Computed values

LAK gives Ti$_{8}$CN$_{3}$ in No. 10 (at a pressure of 12 GPa) a density of states within about 0.4 eV of the Fermi level of 0.439 states/eV per atom.

PBE predicts that Ru$_{3}$PtNi$_{8}$ in No. 12 (lattice parameters set to Fe$_{3}$PtNi$_{8}$ values) has a density of states within about 0.4 eV of the Fermi level of 1.638 states/eV per atom.

r2SCAN predicts that Ta$_{2}$VN$_{3}$ in No. 143 has a density of states within about 0.4 eV of the Fermi level of 0.169 states/eV per atom.

r²SCAN+SOC gives NaYIr$_{5}$Ag$_{5}$ in No. 35 (at a pressure of 3 GPa) a density of states within about 0.4 eV of the Fermi level of 0.578 states/eV per atom.

optB88-vdW predicts that body-centered cubic elemental tin has a density of states within about 0.4 eV of the Fermi level of 0.635 states/eV per atom.

PBE gives MgCr$_{4}$S$_{8}$ in No. 160 ([11$\bar{2}$0] axis strained uniaxially by +4.5%) a density of states within about 0.4 eV of the Fermi level of 0.410 states/eV per atom, a spin polarisation near the Fermi level of 88.32 %, a largest spin moment on one atom of 2.770 μB, an energy relative to the unstrained cell of 8.280 meV/atom and a uniaxial stress, positive in tension of 3.084 GPa.

LDA predicts that PtPdTeSe$_{3}$ in No. 7 has a density of states within about 0.4 eV of the Fermi level of 0.290 states/eV per atom.

PBEsol predicts that Zr$_{4}$Al$_{2}$CO in No. 162 has a density of states within about 0.4 eV of the Fermi level of 0.398 states/eV per atom and an energy relative to the P-3m1 order of -43.57 meV/atom.

LDA gives Co$_{3}$Ni$_{2}$Si$_{10}$ in No. 166 ((11$\bar{2}$0)-plane biaxial strain: -3%) a density of states within about 0.4 eV of the Fermi level of 0.203 states/eV per atom, an energy relative to the unstrained cell of 27.49 meV/atom and a mean in-plane stress, positive in tension of -12.47 GPa.

PBEsol predicts that Mg$_{2}$Nb in No. 70 has a density of states within about 0.4 eV of the Fermi level of 0.798 states/eV per atom.

PBE gives IrFe in No. 166 a density of states within about 0.4 eV of the Fermi level of 0.905 states/eV per atom and a largest spin moment on one atom of 2.739 μB.

LDA predicts that MoTe2 in P21/m has a density of states within about 0.4 eV of the Fermi level of 0.349 states/eV per atom.

PBE predicts that orthorhombic ReW<sub>3</sub>S<sub>8</sub> in Pmm2 has a density of states within about 0.4 eV of the Fermi level of 0.224 states/eV per atom.

PBE predicts that Si$_{6}$CGe$_{5}$ in No. 156 (at a pressure of 6 GPa) has a density of states within about 0.4 eV of the Fermi level of 0.088 states/eV per atom.

RPBE predicts that Ta$_{3}$Mo$_{3}$C$_{4}$ in No. 156 ((0001)-plane biaxial strain: +1.6%) has a density of states within about 0.4 eV of the Fermi level of 0.481 states/eV per atom.

r2SCAN gives MoZr$_{5}$N$_{6}$ in No. 187 (lattice parameters set to HfZr$_{5}$N$_{6}$ values) a density of states within about 0.4 eV of the Fermi level of 0.419 states/eV per atom.